Calculated properties

Al2Mn3Si in Cmmm, in the Mn3Al2Ge lattice
functional: HSE06
theoretical E_gap: 0.00 eV

CTe2 in Pa-3, at p = 2 GPa
functional: HSE06
theoretical E_gap: 1.26 eV

C3I3N3 in R-3c, at p = 3 GPa
functional: DD-r2SCANH
theoretical minimum direct band gap: 3.975 eV

HgSnBi2 in I-42d
functional: LDA
N(E) within ~0.2 eV of E_F: 0.197 states/eV per atom